Calculated properties

[r²SCAN+SOC] Zr8Ga4BC3 (space group R-3m, No. 166) (remark: doubtful: it includes the strain energy of another functional's geometry): energy of mixing from Zr2GaC and Zr2GaB in the R-3m structure = -0.432 meV/atom